compound; space group; system; theory; energy difference ΔE with respect to the R3 arrangement having 46% dissimilar-atom pairs [meV atom⁻¹]
CdO6Sn2Zn; R3; ordered R3 structure with 23% unlike-atom pairs; PBE; 59.69